## GaP (F-43m, #216), lattice P atom given an initial recoil energy, bonded to 4 Ga, 144-atom cell at 0 K, kicked along [1 0.08 0.09], 55° from pointing at a bonded neighbour, on a line that passes 1.4 Å from the Ga atom 4.3 Å ahead
r2SCAN molecular dynamics results
maximum kinetic energy of any atom other than the PKA at a recoil energy of 6.91 eV: 0.9 eV
maximum kinetic energy of any atom other than the PKA at a recoil energy of 9.95 eV: 2.4 eV
maximum kinetic energy of any atom other than the PKA at a recoil energy of 11.9 eV: 1.4 eV
maximum kinetic energy of any atom other than the PKA at a recoil energy of 14.3 eV: 2.5 eV
maximum kinetic energy of any atom other than the PKA at a recoil energy of 15.7 eV: 1.7 eV
maximum kinetic energy of any atom other than the PKA at a recoil energy of 17.2 eV: 2.1 eV

## AlN (P6_3mc, #186), lattice Al atom given an initial recoil energy, wurtzite structure, bonded to 4 N, 192-atom cell at 0 K, kicked along [-0.73 1 -0.27 -0.28], 43° from pointing at a bonded neighbour, on a line that passes 1.0 Å from the N atom 3.5 Å ahead
r2SCAN molecular dynamics results
maximum kinetic energy of any atom other than the PKA at a recoil energy of 88.7 eV: 25.9 eV